Simulation summary

| crystal | space group | case | theory | remark | result |
|---|---|---|---|---|---|
| AgCuNiSn | - | (110) film, about 9 Å thick, with In for the outermost Sn | PBEsol | doubtful | density of states within about 0.2 eV of the Fermi level 0.533 states/eV per atom |
| (11-20)-oriented C<sub>2</sub>HfTa surface | R-3m | thickness t = 6.4 Å | PBE | - | density of states within about 0.2 eV of the Fermi level 0.418 states/eV per atom |
| InLiO | P4/mmm | (110) surface, 6.2 Å film | PBE | - | density of states within about 0.2 eV of the Fermi level 0.174 states/eV per atom |
| (1 0 0)-oriented NbW surface | Cmmm | thickness t = 8.0 Å | PW91 | - | density of states within about 0.2 eV of the Fermi level 0.992 states/eV per atom |
| CoNi4 | C2/m | - | r²SCAN | - | density of states within about 0.2 eV of the Fermi level 1.100 states/eV per atom; spin polarisation near the Fermi level -75.18 %; largest spin moment on one atom 1.908 μB |
| (0 0 1)-oriented Cu<sub>2</sub>Zn surface | Cmcm | thickness t = 9.2 Å | revPBE+D3(BJ) | doubtful | density of states within about 0.2 eV of the Fermi level 0.287 states/eV per atom |
| Ge<sub>4</sub>NbTi | Amm2 | - | PBE | - | density of states within about 0.2 eV of the Fermi level 0.566 states/eV per atom |
| BaCoNiAs2 | I-4m2 | (100) surface, 7.9 Å film | PBEsol | - | density of states within about 0.2 eV of the Fermi level 0.669 states/eV per atom |
| (1 1 0)-oriented NbW<sub>4</sub> surface | I4/mmm | thickness t = 4.5 Å | r²SCAN | - | density of states within about 0.2 eV of the Fermi level 1.058 states/eV per atom |
| (1 1 0)-oriented ordered Hf<sub>0.5</sub>Ti<sub>0.5</sub>Si<sub>2</sub> surface | F222 | thickness t = 4.3 Å | PBE | - | density of states within about 0.2 eV of the Fermi level 0.498 states/eV per atom |
| (11-20)-oriented LaY surface | R3m | thickness t = 5.5 Å | PBEsol | - | density of states within about 0.2 eV of the Fermi level 2.011 states/eV per atom |
| (1 0 0)-oriented SeTa<sub>2</sub> surface | P4/nmm | thickness t = 8.4 Å | r²SCAN | - | density of states within about 0.2 eV of the Fermi level 0.920 states/eV per atom |
| (1 0 0)-oriented CaBe2Ge2-type As<sub>2</sub>LaNi<sub>2</sub> surface | - | thickness t = 4.2 Å | PBE | - | density of states within about 0.2 eV of the Fermi level 0.592 states/eV per atom |
| YRh2Ge2 | I4/mmm | (100) surface, 8.2 Å film | r²SCAN | - | density of states within about 0.2 eV of the Fermi level 0.537 states/eV per atom |
| (0 1 0)-oriented HfN<sub>3</sub>TiV surface | Imm2 | thickness t = 8.7 Å | optB88-vdW | - | density of states within about 0.2 eV of the Fermi level 0.568 states/eV per atom; spin polarisation near the Fermi level 11.81 % |
| AuGa2 | Fm-3m | - | PBE | - | density of states within about 0.2 eV of the Fermi level 0.301 states/eV per atom; mean Fermi velocity 11.75 10⁵ m/s |
| (1 0 1)-oriented gamma-HZr surface | P4<sub>2</sub>/mmc | thickness t = 5.4 Å | PBE | - | density of states within about 0.2 eV of the Fermi level 1.058 states/eV per atom |
| HfTa2C3 | - | (001) film, about 10 Å thick ({110} on the underlying cubic axes), with Nb for the outermost Ta | PBEsol | - | density of states within about 0.2 eV of the Fermi level 0.354 states/eV per atom |
| TiCoCuAl | Pmm2 | (110) surface, 4.4 Å film | LDA | - | density of states within about 0.2 eV of the Fermi level 1.019 states/eV per atom |
| Pd3CuSn4 | P-3m1 | (10-10) surface, 3.6 Å film | r2SCAN+D3(BJ)-ATM | doubtful | density of states within about 0.2 eV of the Fermi level 0.454 states/eV per atom |
| AlRhCo2 | Pmmm | (110) surface, 8.4 Å film | LDA | - | density of states within about 0.2 eV of the Fermi level 1.316 states/eV per atom; spin polarisation near the Fermi level -45.06 %; largest spin moment on one atom 1.370 μB |
| C54 TiSi2 | Fddd | (001) surface, 6.3 Å film | PBEsol | - | density of states within about 0.2 eV of the Fermi level 0.849 states/eV per atom |
| (0 0 1)-oriented beta-Co surface | - | thickness t = 5.2 Å | revPBE | - | density of states within about 0.2 eV of the Fermi level 1.409 states/eV per atom; spin polarisation near the Fermi level -78.69 %; largest spin moment on one atom 1.895 μB |
| (1 1 0)-oriented B2 CoFe surface | Pm-3m | thickness t = 4.0 Å | LDA | - | density of states within about 0.2 eV of the Fermi level 0.794 states/eV per atom; spin polarisation near the Fermi level -51.33 %; largest spin moment on one atom 2.782 μB |
| (0 0 1)-oriented rocksalt HfN surface | Fm-3m | thickness t = 9.0 Å | r²SCAN | - | density of states within about 0.2 eV of the Fermi level 0.460 states/eV per atom |
| In | - | (110) film, about 13 Å thick, with W for the outermost In | LDA | - | density of states within about 0.2 eV of the Fermi level 1.153 states/eV per atom |
| (1 1 0)-oriented ordered W<sub>0.6</sub>Mo<sub>0.4</sub> surface | C2/m | thickness t = 4.2 Å | PBEsol | - | density of states within about 0.2 eV of the Fermi level 1.000 states/eV per atom |
| (1 0 1)-oriented Ca<sub>3</sub>Cl<sub>2</sub>Cu<sub>2</sub>O<sub>4</sub> surface | I4/mmm | thickness t = 7.6 Å | r²SCAN | - | density of states within about 0.2 eV of the Fermi level 0.376 states/eV per atom |
| LaNi<sub>2</sub>Si<sub>2</sub> | - | thin film exposing the (100) face, thickness ≈ 8 Å, indices referred to the ordered cell, Y substituted for the outermost La | r2SCAN+rVV10 | - | density of states within about 0.2 eV of the Fermi level 0.643 states/eV per atom |
| (0 0 1)-oriented B19 IrW surface | Pmma | thickness t = 14.6 Å | optB86b-vdW | - | density of states within about 0.2 eV of the Fermi level 0.806 states/eV per atom |
| (1 1 0)-oriented MnPtSb surface | F-43m | thickness t = 6.6 Å | BLYP | doubtful | density of states within about 0.2 eV of the Fermi level 0.351 states/eV per atom; spin polarisation near the Fermi level 40.91 % |
| HfTe2 | P-3m1 | sheet, 2 layers | LDA | - | density of states within about 0.2 eV of the Fermi level 0.281 states/eV per atom |